Relaxed structures from a DFT study of these cases:
- the reaction Ni(tfac)* + Htfac(g) → Ni(tfac)2* + H* (on O) (tfac = trifluoroacetylacetonate) at a top Ni atom (originally bonded to 5 O) on bare NiO(100)
- the reaction Ni(tfac)2* + 2 H* (on O) → Ni vacancy holding 2 H + Ni(tfac)2(g) (tfac = trifluoroacetylacetonate) at a top Ni atom (originally bonded to 5 O) on bare NiO(100)
- the reaction Ni* + 2 Htfac(g) → Ni vacancy holding 2 H + Ni(tfac)2(g) (tfac = trifluoroacetylacetonate) at a top Ni atom (originally bonded to 5 O) on bare NiO(100)
- the etch reaction NiO(s) + 2 Htfac(g) → Ni(tfac)2(g) + H2O(g) (tfac = trifluoroacetylacetonate) of bulk NiO (Fm-3m)
- a top Ni atom (originally bonded to 5 O) carrying 1 tfac (the surface has 1 H on its O atoms; tfac = trifluoroacetylacetonate) on bare NiO(100)
- a top Ni atom (originally bonded to 5 O) carrying 2 tfac (the surface has 2 H on its O atoms; tfac = trifluoroacetylacetonate) on bare NiO(100)

They can include metastable forms and reference structures, such as a clean host or a free molecule. Learned potentials proposed many of the starting structures, and made any amorphous part.

A slab (C10F6H10Ni80O84), relaxed in r2SCAN+rVV10 with the first 64 atoms held:
190
Lattice="11.7531 0 0 2.9383 11.7208 0 0 0 27.5" pbc="T T F"
O 0 0.001 6
O 2.938 0.001 6
O 5.876 0.001 6
O 8.815 0.001 6
Ni 1.469 1.471 6.013
Ni 4.407 1.471 6.012
Ni 7.346 1.471 6.012
Ni 10.284 1.471 6.012
O 2.938 2.932 6
O 5.876 2.932 6
O 8.815 2.932 6
O 11.753 2.932 6
Ni 1.469 4.401 6.013
Ni 4.407 4.401 6.013
Ni 7.346 4.401 6.013
Ni 10.284 4.401 6.013
O 2.938 5.862 6
O 5.876 5.862 6
O 8.815 5.862 6
O 11.753 5.862 6
Ni 4.407 7.331 6.013
Ni 7.346 7.331 6.013
Ni 10.284 7.331 6.013
Ni 13.222 7.331 6.013
O 2.938 8.792 6
O 5.877 8.792 6
O 8.815 8.792 6
O 11.753 8.792 6
Ni 4.407 10.261 6.013
Ni 7.346 10.261 6.013
Ni 10.284 10.261 6.013
Ni 13.222 10.261 6.013
Ni 2.938 2.915 8.049
Ni 5.877 2.915 8.049
Ni 8.815 2.915 8.049
Ni 11.753 2.915 8.049
Ni 2.938 5.845 8.049
Ni 5.877 5.845 8.049
Ni 8.815 5.845 8.049
Ni 11.753 5.845 8.049
Ni 2.938 8.775 8.049
Ni 5.877 8.775 8.049
Ni 8.815 8.775 8.049
Ni 11.753 8.775 8.049
Ni 2.938 11.705 8.049
Ni 5.876 11.705 8.049
Ni 8.815 11.705 8.049
Ni 11.753 11.705 8.049
O 1.469 1.448 8.062
O 4.407 1.448 8.061
O 7.346 1.448 8.061
O 10.284 1.448 8.062
O 1.469 4.378 8.062
O 4.407 4.378 8.062
O 7.346 4.378 8.062
O 10.284 4.378 8.062
O 4.407 7.308 8.062
O 7.346 7.308 8.062
O 10.284 7.308 8.062
O 13.222 7.308 8.062
O 4.407 10.238 8.062
O 7.346 10.238 8.062
O 10.284 10.238 8.062
O 13.222 10.238 8.062
Ni 1.474 1.441 10.127
Ni 4.404 1.44 10.129
Ni 7.342 1.442 10.124
Ni 10.284 1.442 10.121
O 2.942 2.911 10.134
O 5.873 2.906 10.131
O 8.816 2.909 10.127
O 11.758 2.907 10.127
Ni 1.473 4.375 10.133
Ni 4.413 4.377 10.14
Ni 7.343 4.375 10.141
Ni 10.286 4.375 10.124
O 2.931 5.827 10.126
O 5.888 5.826 10.147
O 8.812 5.84 10.132
O 11.756 5.837 10.129
Ni 4.411 7.3 10.123
Ni 7.34 7.297 10.143
Ni 10.283 7.301 10.128
Ni 13.228 7.307 10.128
O 2.935 8.776 10.132
O 5.888 8.773 10.143
O 8.807 8.764 10.135
O 11.751 8.767 10.123
Ni 4.407 10.224 10.134
Ni 7.34 10.227 10.143
Ni 10.28 10.231 10.124
Ni 13.226 10.23 10.126
O 2.943 11.7 10.126
O 5.874 11.692 10.134
O 8.809 11.693 10.132
O 11.751 11.7 10.122
O 4.416 7.289 12.111
O 1.471 1.437 12.193
O 4.4 1.426 12.196
O 7.344 1.43 12.187
O 10.286 1.437 12.18
Ni 2.942 2.906 12.208
Ni 5.878 2.897 12.206
Ni 8.816 2.899 12.197
Ni 11.759 2.901 12.194
O 1.49 4.386 12.224
O 4.417 4.373 12.238
O 7.343 4.364 12.219
O 10.297 4.365 12.186
Ni 8.816 5.821 12.206
Ni 11.767 5.835 12.208
Ni 2.977 5.864 12.197
O 7.332 7.292 12.242
O 10.289 7.295 12.19
O 13.228 7.303 12.198
Ni 5.836 8.709 12.23
Ni 8.809 8.758 12.214
Ni 11.753 8.769 12.19
O 4.412 10.219 12.21
O 7.315 10.2 12.242
O 10.274 10.234 12.188
O 13.215 10.243 12.178
Ni 2.936 11.691 12.195
Ni 5.874 11.68 12.219
Ni 8.804 11.685 12.204
Ni 11.746 11.694 12.195
Ni 5.857 5.849 12.273
Ni 2.96 8.738 12.253
Ni 1.469 1.42 14.24
Ni 4.396 1.415 14.245
Ni 7.34 1.41 14.235
Ni 10.286 1.413 14.222
O 5.87 2.823 14.232
O 2.917 2.895 14.249
O 8.852 2.856 14.238
O 11.737 2.88 14.24
Ni 10.304 4.352 14.226
O 8.884 5.803 14.233
O 2.954 5.867 14.25
Ni 10.314 7.286 14.24
Ni 13.197 7.357 14.232
O 8.837 8.757 14.249
O 11.728 8.76 14.229
Ni 4.331 10.244 14.232
Ni 10.283 10.213 14.236
Ni 13.178 10.252 14.227
O 11.749 0.001 14.253
Ni 1.417 4.297 14.264
Ni 4.437 4.278 14.298
Ni 7.398 4.274 14.305
O 5.995 5.711 14.347
O 11.796 5.82 14.264
Ni 7.438 7.249 14.285
O 2.818 8.878 14.278
Ni 7.394 10.264 14.296
O 5.86 11.683 14.278
O 8.818 11.678 14.261
O 11.733 11.693 14.258
O 5.944 8.835 14.361
H 3.619 6.519 14.525
H 5.491 8.398 15.106
Ni 5.925 5.845 16.308
H 9.142 2.562 16.522
O 7.21 4.337 16.526
O 4.399 4.584 16.513
O 7.44 7.144 16.491
H 2.704 9.143 16.508
O 4.748 7.396 16.574
F 1.245 3.883 16.66
F 10.556 7.998 16.754
C 8.327 4.391 17.14
C 3.332 4.938 17.113
C 8.509 6.846 17.111
C 3.623 7.39 17.159
F 2.89 2.597 17.267
F 8.828 9.208 17.271
C 2.359 3.797 17.447
C 8.963 3.082 17.471
C 8.972 5.596 17.481
C 2.921 6.206 17.481
C 9.41 8.034 17.482
C 3.02 8.718 17.471
H 3.779 9.381 17.887
H 8.258 2.471 18.039
H 9.896 3.19 18.018
H 9.904 5.541 18.027
H 1.981 6.299 18.007
H 13.916 8.647 18.138
F 1.92 3.876 18.715
F 9.782 7.981 18.775

A slab (C10F6H10Ni80O84), relaxed in r2SCAN+rVV10 with the first 64 atoms held:
190
Lattice="11.7531 0 0 2.9383 11.7208 0 0 0 27.5" pbc="T T F"
O 0 0.001 6
O 2.938 0.001 6
O 5.876 0.001 6
O 8.815 0.001 6
Ni 1.469 1.471 6.013
Ni 4.407 1.471 6.012
Ni 7.346 1.471 6.012
Ni 10.284 1.471 6.012
O 2.938 2.932 6
O 5.876 2.932 6
O 8.815 2.932 6
O 11.753 2.932 6
Ni 1.469 4.401 6.013
Ni 4.407 4.401 6.013
Ni 7.346 4.401 6.013
Ni 10.284 4.401 6.013
O 2.938 5.862 6
O 5.876 5.862 6
O 8.815 5.862 6
O 11.753 5.862 6
Ni 4.407 7.331 6.013
Ni 7.346 7.331 6.013
Ni 10.284 7.331 6.013
Ni 13.222 7.331 6.013
O 2.938 8.792 6
O 5.877 8.792 6
O 8.815 8.792 6
O 11.753 8.792 6
Ni 4.407 10.261 6.013
Ni 7.346 10.261 6.013
Ni 10.284 10.261 6.013
Ni 13.222 10.261 6.013
Ni 2.938 2.915 8.049
Ni 5.877 2.915 8.049
Ni 8.815 2.915 8.049
Ni 11.753 2.915 8.049
Ni 2.938 5.845 8.049
Ni 5.877 5.845 8.049
Ni 8.815 5.845 8.049
Ni 11.753 5.845 8.049
Ni 2.938 8.775 8.049
Ni 5.877 8.775 8.049
Ni 8.815 8.775 8.049
Ni 11.753 8.775 8.049
Ni 2.938 11.705 8.049
Ni 5.876 11.705 8.049
Ni 8.815 11.705 8.049
Ni 11.753 11.705 8.049
O 1.469 1.448 8.062
O 4.407 1.448 8.061
O 7.346 1.448 8.061
O 10.284 1.448 8.062
O 1.469 4.378 8.062
O 4.407 4.378 8.062
O 7.346 4.378 8.062
O 10.284 4.378 8.062
O 4.407 7.308 8.062
O 7.346 7.308 8.062
O 10.284 7.308 8.062
O 13.222 7.308 8.062
O 4.407 10.238 8.062
O 7.346 10.238 8.062
O 10.284 10.238 8.062
O 13.222 10.238 8.062
Ni 1.473 1.441 10.127
Ni 4.404 1.44 10.13
Ni 7.342 1.442 10.125
Ni 10.285 1.441 10.121
O 2.942 2.91 10.134
O 5.871 2.904 10.131
O 8.815 2.908 10.126
O 11.759 2.911 10.128
Ni 1.473 4.375 10.134
Ni 4.413 4.377 10.141
Ni 7.342 4.374 10.14
Ni 10.286 4.375 10.124
O 2.929 5.824 10.128
O 5.886 5.827 10.147
O 8.814 5.839 10.131
O 11.758 5.839 10.131
Ni 4.411 7.3 10.123
Ni 7.34 7.297 10.142
Ni 10.283 7.301 10.128
Ni 13.228 7.307 10.13
O 2.933 8.772 10.132
O 5.888 8.776 10.143
O 8.808 8.765 10.136
O 11.75 8.767 10.124
Ni 4.406 10.224 10.134
Ni 7.339 10.227 10.143
Ni 10.28 10.231 10.125
Ni 13.226 10.23 10.127
O 2.944 11.698 10.126
O 5.876 11.694 10.135
O 8.808 11.692 10.133
O 11.749 11.699 10.122
O 4.414 7.287 12.112
O 1.47 1.438 12.194
O 4.398 1.425 12.2
O 7.343 1.429 12.188
O 10.286 1.437 12.18
Ni 2.942 2.905 12.21
Ni 5.878 2.897 12.205
Ni 8.816 2.898 12.195
Ni 11.759 2.9 12.195
O 1.491 4.386 12.227
O 4.418 4.372 12.24
O 7.344 4.365 12.217
O 10.299 4.365 12.187
Ni 8.816 5.821 12.203
Ni 11.767 5.835 12.21
Ni 2.977 5.863 12.199
O 7.331 7.292 12.241
O 10.288 7.295 12.191
O 13.226 7.302 12.2
Ni 5.835 8.709 12.23
Ni 8.808 8.757 12.214
Ni 11.753 8.769 12.19
O 4.413 10.219 12.211
O 7.316 10.2 12.243
O 10.275 10.232 12.19
O 13.216 10.242 12.179
Ni 2.935 11.691 12.195
Ni 5.872 11.68 12.22
Ni 8.804 11.685 12.205
Ni 11.747 11.694 12.196
Ni 5.857 5.849 12.272
Ni 2.96 8.738 12.254
Ni 1.468 1.419 14.241
Ni 4.397 1.414 14.247
Ni 7.34 1.409 14.233
Ni 10.282 1.415 14.224
O 5.871 2.823 14.234
O 8.851 2.858 14.235
O 11.737 2.882 14.243
Ni 10.301 4.35 14.227
O 8.884 5.804 14.227
Ni 10.314 7.284 14.239
Ni 13.197 7.357 14.234
O 8.837 8.755 14.249
O 11.726 8.757 14.231
Ni 4.329 10.245 14.234
Ni 10.284 10.212 14.237
Ni 13.177 10.253 14.228
O 11.748 0.002 14.254
O 2.916 2.895 14.252
Ni 1.418 4.296 14.267
Ni 4.44 4.277 14.3
Ni 7.398 4.274 14.298
O 5.997 5.71 14.349
O 11.795 5.819 14.267
O 2.954 5.866 14.252
Ni 7.436 7.249 14.283
O 2.817 8.877 14.279
Ni 7.393 10.263 14.297
O 5.861 11.683 14.279
O 8.817 11.676 14.262
O 11.731 11.692 14.26
O 5.94 8.836 14.36
H 3.62 6.517 14.53
H 5.488 8.395 15.102
Ni 5.941 5.842 16.309
O 7.255 4.349 16.521
O 4.425 4.566 16.514
O 7.434 7.165 16.489
H 2.713 9.122 16.508
O 4.743 7.379 16.576
H 8.763 2.368 16.713
F 1.271 3.844 16.682
F 10.551 8.081 16.791
C 8.394 4.425 17.087
C 3.356 4.908 17.118
C 8.518 6.885 17.093
C 3.619 7.362 17.163
F 2.931 2.561 17.257
F 8.783 9.252 17.262
C 9.07 3.134 17.425
H 10.157 3.23 17.43
C 9.02 5.641 17.427
C 2.396 3.757 17.454
C 2.932 6.17 17.488
C 9.386 8.09 17.486
C 3.002 8.683 17.474
H 9.97 5.599 17.944
H 3.746 9.343 17.922
H 1.992 6.252 18.016
H 13.88 8.601 18.116
H 8.751 2.823 18.425
F 1.972 3.821 18.728
F 9.722 8.041 18.79

A slab (C10F6H10Ni80O84), relaxed in r2SCAN+rVV10 with the first 64 atoms held:
190
Lattice="11.7531 0 0 2.9383 11.7208 0 0 0 27.5" pbc="T T F"
O 0 0.001 6
O 2.938 0.001 6
O 5.876 0.001 6
O 8.815 0.001 6
Ni 1.469 1.471 6.013
Ni 4.407 1.471 6.012
Ni 7.346 1.471 6.012
Ni 10.284 1.471 6.012
O 2.938 2.932 6
O 5.876 2.932 6
O 8.815 2.932 6
O 11.753 2.932 6
Ni 1.469 4.401 6.013
Ni 4.407 4.401 6.013
Ni 7.346 4.401 6.013
Ni 10.284 4.401 6.013
O 2.938 5.862 6
O 5.876 5.862 6
O 8.815 5.862 6
O 11.753 5.862 6
Ni 4.407 7.331 6.013
Ni 7.346 7.331 6.013
Ni 10.284 7.331 6.013
Ni 13.222 7.331 6.013
O 2.938 8.792 6
O 5.877 8.792 6
O 8.815 8.792 6
O 11.753 8.792 6
Ni 4.407 10.261 6.013
Ni 7.346 10.261 6.013
Ni 10.284 10.261 6.013
Ni 13.222 10.261 6.013
Ni 2.938 2.915 8.049
Ni 5.877 2.915 8.049
Ni 8.815 2.915 8.049
Ni 11.753 2.915 8.049
Ni 2.938 5.845 8.049
Ni 5.877 5.845 8.049
Ni 8.815 5.845 8.049
Ni 11.753 5.845 8.049
Ni 2.938 8.775 8.049
Ni 5.877 8.775 8.049
Ni 8.815 8.775 8.049
Ni 11.753 8.775 8.049
Ni 2.938 11.705 8.049
Ni 5.876 11.705 8.049
Ni 8.815 11.705 8.049
Ni 11.753 11.705 8.049
O 1.469 1.448 8.062
O 4.407 1.448 8.061
O 7.346 1.448 8.061
O 10.284 1.448 8.062
O 1.469 4.378 8.062
O 4.407 4.378 8.062
O 7.346 4.378 8.062
O 10.284 4.378 8.062
O 4.407 7.308 8.062
O 7.346 7.308 8.062
O 10.284 7.308 8.062
O 13.222 7.308 8.062
O 4.407 10.238 8.062
O 7.346 10.238 8.062
O 10.284 10.238 8.062
O 13.222 10.238 8.062
Ni 1.473 1.44 10.127
Ni 4.404 1.439 10.127
Ni 7.344 1.442 10.128
Ni 10.284 1.441 10.125
O 2.942 2.91 10.132
O 5.875 2.906 10.128
O 8.816 2.908 10.129
O 11.757 2.908 10.128
Ni 1.471 4.373 10.128
Ni 4.414 4.377 10.137
Ni 7.343 4.374 10.139
Ni 10.286 4.373 10.126
O 2.929 5.825 10.12
O 5.887 5.827 10.146
O 8.813 5.839 10.129
O 11.756 5.838 10.13
Ni 4.412 7.302 10.121
Ni 7.34 7.298 10.142
Ni 10.284 7.303 10.125
Ni 13.226 7.309 10.129
O 2.934 8.774 10.134
O 5.888 8.775 10.143
O 8.808 8.765 10.134
O 11.751 8.769 10.126
Ni 4.405 10.224 10.138
Ni 7.34 10.228 10.142
Ni 10.282 10.232 10.125
Ni 13.226 10.23 10.132
O 2.942 11.698 10.129
O 5.873 11.691 10.134
O 8.809 11.694 10.132
O 11.751 11.7 10.124
O 4.416 7.287 12.109
O 1.47 1.44 12.193
O 4.397 1.426 12.193
O 7.344 1.43 12.196
O 10.287 1.44 12.191
Ni 2.943 2.902 12.204
Ni 5.877 2.896 12.201
Ni 8.817 2.899 12.203
Ni 11.756 2.896 12.199
O 1.486 4.382 12.212
O 4.418 4.371 12.231
O 7.343 4.367 12.215
O 10.303 4.365 12.191
Ni 8.816 5.82 12.196
Ni 11.766 5.834 12.209
Ni 2.973 5.862 12.177
O 7.332 7.294 12.242
O 10.292 7.298 12.184
O 13.219 7.301 12.2
Ni 5.837 8.711 12.231
Ni 8.808 8.76 12.211
Ni 11.754 8.771 12.198
O 4.414 10.217 12.221
O 7.32 10.204 12.236
O 10.277 10.231 12.188
O 13.216 10.236 12.19
Ni 2.933 11.688 12.202
Ni 5.871 11.679 12.22
Ni 8.809 11.688 12.204
Ni 11.751 11.695 12.201
Ni 5.856 5.852 12.273
Ni 2.962 8.736 12.258
O 11.745 -0.001 14.249
Ni 1.463 1.409 14.237
Ni 4.4 1.414 14.238
Ni 10.279 1.418 14.243
O 5.855 2.831 14.224
O 8.844 2.869 14.247
Ni 1.418 4.295 14.234
Ni 10.293 4.344 14.238
O 8.884 5.802 14.211
O 2.962 5.873 14.208
Ni 10.312 7.279 14.22
Ni 13.204 7.36 14.242
O 8.846 8.762 14.247
Ni 10.294 10.224 14.231
Ni 13.189 10.244 14.25
Ni 7.347 1.42 14.254
O 2.913 2.898 14.251
O 11.747 2.885 14.259
Ni 4.428 4.291 14.296
Ni 7.375 4.277 14.287
O 11.799 5.815 14.281
Ni 7.446 7.248 14.29
O 11.72 8.75 14.256
O 2.826 8.855 14.283
Ni 4.329 10.233 14.256
Ni 7.399 10.275 14.286
O 5.862 11.691 14.276
O 8.823 11.684 14.26
O 11.74 11.689 14.256
O 5.988 5.72 14.357
H 3.629 6.541 14.441
O 5.978 8.842 14.358
H 5.564 8.435 15.143
Ni 5.936 5.85 16.33
O 7.034 4.181 16.523
O 4.265 4.809 16.525
O 7.598 6.93 16.501
H 9.56 8.452 16.494
H 2.291 3.328 16.575
O 4.956 7.551 16.586
F 4.05 10.002 16.736
H 12.831 4.645 16.752
F 7.93 1.777 16.907
C 3.137 5.254 16.922
C 8.731 6.546 16.945
C 8.199 4.148 17.031
H 10.778 7.231 16.996
C 3.757 7.64 16.985
F 9.964 2.523 17.063
C 2.039 4.25 17.1
F 13.778 9.305 17.132
C 2.858 6.608 17.2
C 9.765 7.608 17.155
C 9.047 5.212 17.274
C 8.687 2.745 17.432
C 3.321 9.062 17.369
H 1.868 6.858 17.558
H 10.022 5.008 17.697
H 1.921 4.023 18.165
H 9.702 7.965 18.189
F 3.524 9.246 18.689
F 8.638 2.609 18.772
